Within r2SCAN+rVV10, Mg5GeBr12 (space group C2/m) is found to have an effective mass of electrons of 0.78 m₀.
Within r²SCAN, PtCo₂Fe (space group I4̄m2) is found to have an ε2 at 3 eV excluding the intraband (Drude) term of 18 and an ε2 at 5 eV excluding the intraband (Drude) term of 6.8.
Ca2Sn3Bi3 (space group P-62m) was studied in r2SCAN+rVV10, where its density of states at the Fermi level equals 0.34 per eV per atom.
Within r2SCAN+rVV10, AlInZnTeSe₃ (space group P1) is found to have a hole eff. mass (2° from [111̄]) of 0.19 m₀, a hole eff. mass (12° from [111]) of 1.1 m₀ and an effective hole mass mh parallel to [11̄0] of 5.4 m₀.